DFT results

According to DFT-r2SCAN, the Mo primary knock-on atom (PKA) in MoS2 (moly disulfide) (2H, struck atom bonded to 6 S, 150-atom supercell, T = 0 K, r2SCAN+rVV10 lattice, kick direction near 3° off [10-10], 65° from pointing at a bonded neighbour, straight-line path 1.4 Å from the Mo atom 2.8 Å in front, one run after a 51.4 eV kick) (remark: not checked against measurements; run without spin, though a magnetic state lies lower) has a total formation energy of the relaxed residual defects of 9.20 eV.